Computed values

| Formula | Symmetry | Case | Functional | Remark | Isotropic hyperfine interaction with the oxygen-17 nucleus [MHz] | Axial component of the ¹⁷O hyperfine tensor, (A∥ − A_iso)/2 [MHz] | ¹⁷O quadrupole coupling constant [MHz] | Atomic spin population (Voronoi partitioning) [electrons] |
|---|---|---|---|---|---|---|---|---|
| monoclinic HfO2 | P2_1/c | In(Hf)-Cu(i) associate, charge -1, spin 1/2, about C1 symmetry, nucleus: O with 4 Hf at 2.09 to 2.30 Å and 1 Cu at 2.27 Å, 2.27 Å from the atom with the most spin | DD-PBE0 on HSE06 geometries | this charge is never the stable one | -47.6 | -9.84 | 1.10 | 0.072 |
| theta-Al2O3 | - | Ga(Al)-Va(O) associate, charge -1, spin 1/2, on the Al site with 4 O at a mean 1.77 Å and the O site with 3 Al at a mean 1.79 Å, about C1 symmetry, nucleus: O with 3 Al at 1.75 to 1.89 Å, 1.89 Å from the atom with the most spin | DD-PBE0 on HSE06 geometries | - | -54.6 | -6.73 | 2.74 | 0.054 |
| monoclinic ZrO2 | P21/c | Si on Zr's site next to Ta on Zr's site, charge 0, spin 1/2, about C1 symmetry, nucleus: O with 3 Zr at 2.08 to 2.14 Å, 2.79 Å from the atom with the most spin | PBEsol on HSE06 geometries | this charge is never the stable one | -42.7 | -4.32 | 0.73 | 0.052 |
| beta-Ga2O3 | C2/m | Ge on Ga's site next to N on O's site, charge +1, spin 1/2, on the Ga site with 4 O at a mean 1.84 Å and the O site with 3 Ga at a mean 1.87 Å, about C1 symmetry, nucleus: O with 3 Ga at 1.85 to 1.95 Å, 2.66 Å from the atom with the most spin | DD-PBE0 on HSE06 geometries | - | -22.2 | -10.9 | 5.28 | 0.061 |
| HfO4Zr | Pc | Al(Hf)-W(Hf) associate, polar orthorhombic phase, Hf and Zr in alternate (001) planes, charge -1, spin 1, about C1 symmetry, nucleus: O with 1 W at 2.06 Å, 1 Hf at 2.13 Å and 1 Zr at 2.14 Å, 2.06 Å from the atom with the most spin | PBEsol on HSE06 geometries | - | 3.12 | 2.14 | 2.38 | 0.084 |
| quartz (O2Si) | P3_221 | As(Si)-S(O) associate, charge 0, spin 1/2, about C1 symmetry, nucleus: O with 2 Si at 1.62 Å, 2.94 Å from the atom with the most spin | DD-PBE0 on HSE06 geometries | - | -6.06 | -1.49 | -5.75 | 0.013 |
| MgO | Fm-3m | Na on Mg's site next to Ti on Mg's site, charge 0, spin 1/2, about Cs symmetry, nucleus: O with 1 Ti at 2.10 Å and 5 Mg at 2.12 to 2.13 Å, 2.1 Å from the atom with the most spin, mean of 2 alike | PBEsol on HSE06 geometries | - | 2.09 | -4.30 | 0.86 | 0.032 |